DFT results

| Crystal | Space group | Case | Method | Remark | Result |
|---|---|---|---|---|---|
| molybdenum disilicide | I4/mmm, tetragonal | Y diffusion by exchange with a vacancy, occupying the Mo lattice site, associated with a missing Mo atom | r²SCAN | - | QTAIM (Bader) net atomic charge of Y at the saddle point 1.30 e; local magnetic moment on Y in the transition state 0 μ_B; saddle-point relaxation volume 21.7 Å³; minimum Y-Si distance at the transition state 2.62 Å; minimum Y-Mo distance at the transition state 3.18 Å |
| monoclinic ZrO2 | P21/c | Y on Zr's site next to interstitial F, charge -2, atom: Y with 7 O at 2.21 to 2.43 Å and 1 F at 2.43 Å, part of the defect | r²SCAN | - | net Bader charge on Y in the ground state 2.24 e |
| cubic Y2O3 | Ia-3 | Zr on Y's site, charge -1, on the Y site with 6 O at 2.25 to 2.33 Å, atom: Y with 6 O at 2.24 to 2.45 Å, 3.5 Å from the defect | r²SCAN | - | net Bader charge on Y in the ground state 2.09 e; defect-induced change in the Bader charge on yttrium -0.11 e |
| an extra Y atom in amorphous HfO2 | - | charge +3, mean over cells' lowest sites | r²SCAN | a learned potential made the glass | atoms-in-molecules (AIM) charge on Y 2.27 e; total magnetic moment 0.0 μ_B |